First-principles data

β-phase Si$_{3}$N$_{4}$(0001) functionalized with 6.0 NH$_{2}$ nm⁻² and 6.0 NH nm⁻², recoil ejection of NH from the surface, kick along the outward normal to the group NH as a whole, which has 2 N-Si bonds to the surface and whose N lies 2.35 Å below the highest atom, 1.50 nm² cell at 0 K, one trajectory after a recoil of 11.26 eV; r2SCAN molecular dynamics; rise of the NH (at 71.56 fs): 3.53 Å; rise of the NH (at 98.56 fs): 4.01 Å; rise of the NH (at 124.04 fs): 4.51 Å